Task: estimate the r²SCAN+rVV10 result for Co(0001) + 9.5 H/nm² (adsorbed on the bare surface) (0.63 nm^2 surface supercell).
Answer: mean QTAIM (Bader) atomic charge in the starting surface, surface Co subsequently bonded to 2 added H -0.02 e, Q_Bader (mean, after modification) of surface Co bonded to 2 added H 0.17 e, mean d(Co–Co) of intact back bonds, pre-modification, surface Co receiving 2 added H 2.442 Å and d_bb(Co–Co), mean over intact back bonds, after modification, surface Co bonded to 2 added H 2.458 Å

Task: estimate the r²SCAN+rVV10 result for I-covered CoSi₂(111), Si-Co-Si trilayer terminated (0.9 I per nm², starting from the bare surface) (1.10 nm^2 surface supercell).
Answer: mean QTAIM (Bader) atomic charge in the starting surface, surface Co subsequently bonded to 1 added I -1.03 e, Q_Bader (mean, after modification) of surface Co bonded to 1 added I -0.81 e, ⟨d(Co–Si)⟩ of the intact back bonds before modification for surface Co bonded to 1 of the added I atoms 2.287 Å and ⟨d(Co–Si)⟩ of the intact back bonds after modification for surface Co bonded to 1 of the added I atoms 2.329 Å